Simulation summary

At the rVV10 level, C24H15NF6O8S8 [P-1] shows an electron band mass of 3.59 m_e.